Simulation summary

Zr3Fe (P4/mmm) / DFT-LDA / density of states within about 0.4 eV of the Fermi level 1.148 states/eV per atom / spin polarisation near the Fermi level -2.83 % / largest spin moment on one atom 0.887 μB
K2SCl4Br2 (I4/m), (101) surface, 5.7 Å film / r2SCAN meta-GGA / ionization potential 6.68 eV
Sc$_{8}$Ta(001) surface (I4/mmm), thickness t = 6.7 Å / HSE03 / density of states within about 0.2 eV of the Fermi level 1.480 states/eV per atom
PdNi$_{5}$ (P-62m) / r2SCAN meta-GGA / density of states within about 0.4 eV of the Fermi level 1.327 states/eV per atom / spin polarisation near the Fermi level -78.88 % / largest spin moment on one atom 0.802 μB
BeCN$_{2}$, (100)-oriented film, thickness t ≈ 9 Å (ordered-cell indices) / GW (G₀W₀@r2SCAN) / calculated smallest direct gap 6.847 eV
CaCu2In (Pmma), (001) surface, 14.3 Å film / GGA-PBEsol / density of states within about 0.2 eV of the Fermi level 0.551 states/eV per atom
Hf$_{2}$Zr$_{3}$BN$_{4}$ (C2/m) / SCAN+rVV10 / calculated band gap 0.00 eV
InGaAl3P5 (P1) / HSE06 hybrid DFT / calculated widest gap near the Fermi level 2.060 eV / calculated gap between filled and empty levels 2.060 eV
TiMoNi2Al4 (Pmm2), W substituting for Mo, 1 in 4 / optB88-vdW / density of states within about 0.4 eV of the Fermi level 0.674 states/eV per atom
Ga$_{3}$PAs$_{2}$ (C222$_{1}$) / HISS+SOC / calculated band gap 2.05 eV
Ba$_{2}$TiMnSe$_{6}$, (10-10)-oriented film, thickness ≈ 12 Å, S substituted for the outermost Se / GGA-PBEsol / net magnetic moment 0.28 μB per atom
Co$_{2}$PtNi$_{2}$, (110)-oriented film, thickness: approx. 7 Å, indexing: ordered cell, substitution: Mn for outermost Pt / r2SCAN meta-GGA / net magnetic moment 1.51 μB per atom
Ta4MoS3Se7 (Cm), Sb substituting for S (site 1 of 3), 1 in 9 / DFT-LDA / density of states within about 0.4 eV of the Fermi level 0.556 states/eV per atom
Ba$_{2}$CuSi$_{2}$O$_{7}$ (P-42$_{1}$m) / HSE06 hybrid DFT / bulk modulus 92 GPa
V$_{2}$TiO$_{5}$(001) surface (Cmcm), thickness t = 4.9 Å / r2SCAN meta-GGA / electron affinity 3.48 eV
Ti$_{4}$Pd$_{4}$Zn(001) surface (I4/mmm), thickness t = 3.8 Å / HSE06 hybrid DFT / density of states within about 0.2 eV of the Fermi level 0.713 states/eV per atom
Hf$_{3}$TiS$_{4}$Se$_{4}$, 2D sheet / HSE06 hybrid DFT / calculated widest gap near the Fermi level 1.110 eV / calculated gap between filled and empty levels 1.110 eV
SrVSi2O7 (Cmcm), S substituting for O (site 4 of 4), 1 in 28 / HSE06 hybrid DFT / calculated widest gap near the Fermi level 4.220 eV / calculated gap between filled and empty levels 4.220 eV / net spin moment of the cell 4 μB / largest spin moment on one atom 0.777 μB
Sr$_{2}$CdBi$_{2}$ (Cmc2$_{1}$) / MACE-MPA-0 (machine-learned potential) / bulk modulus 24 GPa
TaNb$_{6}$Co$_{6}$ (R-3m) / GGA-PBEsol (remark: without LO-TO splitting) / highest zone-center phonon frequency 310 cm⁻¹
ordered Sr$_{1.5}$Ca$_{0.5}$Zn(110) surface (P4/mmm), thickness t = 10.9 Å / HSE06 hybrid DFT / work function 2.72 eV
PdAu$_{2}$Sn$_{4}$ (C2/m) / vdW-DF3-opt2 / density of states within about 0.2 eV of the Fermi level 0.347 states/eV per atom
Ca$_{3}$W$_{2}$N$_{6}$ (I4/mmm) / MACE-MPA-0 (machine-learned potential) / formation energy -0.97 eV per atom
Ba$_{3}$Y$_{4}$O$_{9}$ (R3), Eu dopant on an Y site (site 2 of 4), 1 of 8 replaced / r2SCAN meta-GGA / net spin moment of the cell 6 μB / largest spin moment on one atom 6.047 μB